{"formula": "YScCuS2Te2O14", "sg": "P1", "xc": "PBEsol", "remark": "doubtful", "hole mass (harmonic mean over directions) [m_e]": 4.279}
{"formula": "Ba2Ca7Se3Te6", "sg": "Cm", "xc": "r²SCAN+D4", "hole mass (harmonic mean over directions) [m_e]": 0.415}
{"formula": "Ga4B2N4AsP", "sg": "Cm", "xc": "LDA", "hole mass (harmonic mean over directions) [m_e]": 0.312}
{"formula": "InAl5SbAs5", "sg": "Pmm2", "xc": "r2SCAN", "hole mass (harmonic mean over directions) [m_e]": 0.370}
{"formula": "Cu2MoSe4", "sg": "I-42m", "xc": "rVV10", "hole mass (harmonic mean over directions) [m_e]": 0.708, "shear modulus (Hill average) [GPa]": 17.81, "Young's modulus (Hill average) [GPa]": 44.68, "elastic constant C11 [GPa]": 89.65, "elastic constant C12 [GPa]": 15.17}
{"formula": "TlCdInBr6", "sg": "P312", "xc": "LDA", "hole mass (harmonic mean over directions) [m_e]": 0.822}
{"formula": "ScSbSeTe2", "sg": "C2/m", "case": "sheet, 1 layer", "xc": "HSE06+D3", "remark": "doubtful", "hole mass (harmonic mean over directions) [m_e]": 2.753}
{"formula": "ordered Mg0.5Cd1.5SnO4", "sg": "Pm", "xc": "r²SCAN+D3(BJ)-ATM", "remark": "doubtful", "hole mass (harmonic mean over directions) [m_e]": 2.606}
{"formula": "ordered Cs0.25Rb0.75ScS2", "sg": "R3m", "xc": "SG4", "remark": "doubtful", "hole mass (harmonic mean over directions) [m_e]": 0.546}
{"formula": "ZrSn2S5Se", "sg": "Cm", "case": "2D slab, 1 layer", "xc": "r²SCAN+D3(BJ)", "hole mass (harmonic mean over directions) [m_e]": 0.306}
{"formula": "ordered AuAl0.5Ga0.5GeSe4", "sg": "C2", "xc": "HSE06", "remark": "doubtful", "hole mass (harmonic mean over directions) [m_e]": 0.325}
{"formula": "γ-palladium chloride", "case": "2D slab, 2 layers", "xc": "r²SCAN+rVV10", "hole mass (harmonic mean over directions) [m_e]": 1.274}
{"formula": "WMo2S4Te2", "sg": "Cm", "case": "2D slab, 2 layers", "xc": "rVV10", "hole mass (harmonic mean over directions) [m_e]": 1.638}
{"formula": "GaSeTe", "sg": "P1", "xc": "r2SCAN", "hole mass (harmonic mean over directions) [m_e]": 0.356}
{"formula": "Ca2MgS3", "sg": "P-3m1", "xc": "r2SCAN", "hole mass (harmonic mean over directions) [m_e]": 0.559}
{"formula": "Mg5ZnGe3O12", "sg": "P1", "xc": "PBEsol", "remark": "doubtful", "hole mass (harmonic mean over directions) [m_e]": 5.741}
{"formula": "demicheleite-(Cl) (BiSCl)", "sg": "Pnma", "xc": "r²SCAN+D3(BJ)", "hole mass (harmonic mean over directions) [m_e]": 0.783}
{"formula": "Be2Cu4SnGeS8", "sg": "C2", "xc": "PBEsol+U", "hole mass (harmonic mean over directions) [m_e]": 0.459}
{"formula": "ordered Cs0.5Rb0.5CaH3", "sg": "Fm-3m", "xc": "HSE06", "hole mass (harmonic mean over directions) [m_e]": 1.138, "shear modulus (Hill average) [GPa]": 20.10, "Young's modulus (Hill average) [GPa]": 47.66, "energy of mixing from RbCaH3 and CsCaH3 in the Pm-3m structure [meV/atom]": 0.999, "Poisson's ratio (Hill average)": 0.186, "longitudinal speed of sound in a polycrystal [km/s]": 4.436}
{"formula": "Hf2ZrS3Se3", "sg": "P31m", "case": "2D slab, 3 layers", "xc": "rVV10", "hole mass (harmonic mean over directions) [m_e]": 0.221}
{"formula": "AgHS", "sg": "Aem2", "xc": "HSE06+D3", "remark": "doubtful", "hole mass (harmonic mean over directions) [m_e]": 0.549}
{"formula": "Cs2ThI4Br2", "sg": "I4/mmm", "xc": "r2SCAN", "remark": "doubtful", "hole mass (harmonic mean over directions) [m_e]": 1.024}
{"formula": "Cs5AuP2", "sg": "R-3m", "xc": "PBEsol", "hole mass (harmonic mean over directions) [m_e]": 0.610, "shear modulus (Hill average) [GPa]": 7.28, "Young's modulus (Hill average) [GPa]": 19.34, "elastic constant C11 [GPa]": 32.11, "elastic constant C12 [GPa]": 16.40, "elastic constant C13 [GPa]": 6.84}
{"formula": "SrCa2In2As4", "sg": "C2/m", "xc": "MS1", "remark": "doubtful", "hole mass (harmonic mean over directions) [m_e]": 0.277}